Simulation summary

1. vacuum-separated Hf0.5Zr0.5O2 (010) slab containing 6 cation planes and constructed from the non-centrosymmetric orthorhombic structure (space group Pca2_1), polar axis c, Hf and Zr in alternate planes, 2×1 cell, bare, doped with 1 La for Hf and 1 interstitial H per 53 Å² cell, dopants in the middle layers: one-shot HSE06 on r2SCAN+rVV10 orbitals and geometries (remark: not checked against measurements; the doped film is only metastable; includes a lasting rearrangement of the host; the k-mesh can miss a band edge) ionisation energy (face with the higher vacuum level) 8.94 eV, ionisation energy (face with the lower vacuum level) 8.51 eV, electron affinity (face with the higher vacuum level) 3.93 eV, electron affinity (face with the lower vacuum level) 3.50 eV, theoretical band gap (counting any surface states) 5.0 eV
2. the reaction Ni(iPr-amd)2* → Ni(CH3CH(CH2)NC(CH3)NCH(CH3)CH3)(iPr-amd)* + H* on Al/Ni-terminated NiAl(110) precovered with 1.8 CH3CH(CH2)CH3 per nm², 1.64 nm² cell, iPr-amd: N,N'-diisopropylacetamidinate: r2SCAN+rVV10//rev-vdW-DF2 (remark: the same calculation in rev-vdW-DF2 missed its lab check on clean surfaces' barriers; the clean surface was searched harder than the layer; it binds differently on the clean surface) energy of the transition state less that on the clean surface, both relative to the gas 0.64 eV
3. MgO in Fm-3m, Ti on Mg's site next to interstitial H, charge 0, C3v symmetry, local vibrational mode: the highest of 2, mainly a stretch of Ti-H: PBEsol at r2SCAN's lattice harmonic wavenumber 2013 cm-1
4. fluorinated bixbyite In2O3(111) with 3.4 F/nm², ligand transfer F* + AlCl(CH3)2 → Cl* + AlF(CH3)2, which hands Cl to a top In atom (originally bonded to 3 O and 3 F), 1.78 nm² cell: rev-vdW-DF2//r2SCAN+rVV10 (remark: not checked against measurements) energy of the most strongly bound state found (relative to the separated reactants) -2.51 eV, reaction energy (from the most strongly bound state found to the separated products) 1.91 eV
5. 4H-SiC in P63mc, F on C's site next to vanadium (V, which isn't a vacancy) on Si's site, 4H polytype, charge +3, spin 1/2, on the quasi-cubic site of C and the quasi-cubic site of Si, about C1 symmetry, nucleus: Si with 4 C at 1.85 to 1.95 Å and 1 V at 2.58 Å, 2.58 Å from the atom with the most spin: PBEsol on HSE06 geometries (remark: the isotropic part lacks core polarization) isotropic ²⁹Si hyperfine coupling a -14.8 MHz, axial ²⁹Si hyperfine coupling b (A∥ = a + 2b) 0.35 MHz
6. clean La2O3(0001) (hexagonal polymorph), etch step *La + *OH + HBr(g) → *La-Br + H2O(g) (HBr turning OH into H2O; once the site has reacted with 1 HBr), 1.20 nm² cell: HSE06-D3(BJ)//r2SCAN+rVV10 (remark: not checked against measurements) reaction energy (from the separated reactants to the separated products) -0.85 eV
7. low-k organosilicate glass (SiCOH) with a 1:3 CH3:Si ratio (Si30C10O55H30 supercell), reaction Si-CH3 + H2S → Si-SH + CH4 of one molecule with one Si-CH3 bond, at one 1.83 Å bond picked as typical, with the attacked Si bonded to 3 O and 1 C, and the leaving C to 3 H and 1 Si at angles of 110°, 111° and 112° to the bond: PBE0-D3(BJ) on r2SCAN+rVV10 geometries (remark: barely checked against measurements; the glass is a bond-switching model; probably about 0.2 eV too low, to judge by coupled cluster on molecules) transition-state energy (relative to the free gas and the empty glass) 2.37 eV, activation barrier (from the molecule's lowest state beside the bond) 2.83 eV
8. alpha-Al2O3, Ta_Al center, charge -3, spin 1/2, about C1 symmetry, nucleus: Al with 4 O at 1.80 to 2.12 Å, 2.67 Å from the atom with the most spin: r2SCAN on HSE06 geometries (remark: this charge is never the stable one) quadrupole coupling eQVzz/h of ²⁷Al 8.76 MHz, net spin on the atom (in its Voronoi cell) 0.042 electrons
9. Ga in place of one Ta atom 0.6 Å below the N-terminated ε-TaN(10-11) surface, Ga relaxes off the site: rev-vdW-DF2 (remark: this method missed its lab check on pure metals) substitution energy (Ga taken from gaseous GaH3 minus 3/2 H2, Ta returned to solid Ta) -0.24 eV, segregation energy (from the like site 3.7 Å deep, negative if this site is favored) -3.12 eV
10. a-InGaZnO (In:Ga:Zn = 5:1:3), O atom (bonded to 3 In and 1 Zn; 2.70 Å from the defect) at an O vacancy (charge +2; the missing O was bonded to 2 In and 2 Zn; nearest metals In at 2.1 Å, Zn at 2.4 Å, In at 2.6 Å, Zn at 2.8 Å and Zn at 2.8 Å): LAK on r2SCAN geometries (remark: such values missed their lab check; a learned potential made the glass; includes a lasting rearrangement of the glass) quadrupole coupling C_Q of ¹⁷O 2.19 MHz
11. HfZrO4 in Pc, Ta on Hf's site, net spin 1 μB at charge -2 and 0 μB at charge -3: DD-r2SCAN (remark: one charge is never the lowest (negative U); a lower electronic state was found; the host also self-traps holes; such values missed their lab check) emission width at 0 K (hole capture at charge -3) 0.38 eV
12. clean (100) face of silicon with p(2×2)-ordered buckled dimers, band of the rock of CH3 bonded to Si (mixed with the antisymmetric Si-C stretch of CH3 bonded to Si; the 3rd highest in wavenumber of 3 such; 2 modes per cell) at the reacting site after the step SiMe3Cl → SiMe3* + Cl*, 1.2 nm² cell: r2SCAN+rVV10 (remark: the product may have lower forms) share of the named motion in the band 75 %